Computed values

## gaseous Ga(CF3), name: (trifluoromethyl)gallium
ωB97X-D3(BJ) results
Hirshfeld charge of the gallium atom: 0.34 e
Hirshfeld charge of the trifluoromethyl group: -0.34 e